hexagonal Ti4PbSiN2 (No. 187) was studied in r2SCAN+SOC, where its formation energy from the elements equals -1.14 eV per atom.